Calculated properties

1. Ti<sub>2</sub>BTe [R-3m], keeping the Hf<sub>2</sub>BTe lattice: r²SCAN density of states within about 0.2 eV of the Fermi energy 0.705 states/eV per atom, average Fermi velocity 3.014 10⁵ m/s, Drude plasma energy ħω_p averaged over directions 3.283 eV, intraband plasma energy for polarisation parallel to the basal plane 3.876 eV, bare c-axis plasma frequency ω<sub>p</sub>,c 1.512 eV, bulk resistivity × MFP, directional mean 15.24 10⁻¹⁶ Ω m²
2. AuLaS<sub>3</sub> [P2<sub>1</sub>/m]: r²SCAN mean electronic dielectric constant ε<sub>∞</sub> 7.915, zero-frequency electronic refractive index (directional average) 2.813